DFT results

When silica (P3_121) (α-quartz prototype, biaxial tensile loading, εxx = εyy, σzz = 0, z ⊥ (0001)) is calculated with r²SCAN (remark: past the first instability in r2SCAN), the interatomic distance of the most elongated Si-O neighbor pair at 34% applied biaxial strain is 1.780 angstrom, the interatomic distance of the most elongated Si-O neighbor pair at 36% applied biaxial strain is 1.801 angstrom, the interatomic distance of the most elongated Si-O neighbor pair at 38% applied biaxial strain is 1.821 angstrom and the interatomic distance of the most elongated Si-O neighbor pair at 39% applied biaxial strain is 1.877 angstrom.